Simulation summary

## Y on Hf's site near the interface of monoclinic HfO2(001) on amorphous SiO2, 0.9 Å from interface 2 on the m-HfO<sub>2</sub> side, 7-fold O-coordinated site
HISS results
remark: one site in one model; the same calculation in HSE06 missed its lab check
trap energy above the monoclinic HfO<sub>2</sub> valence band, +1/-1 transition: 2.05 eV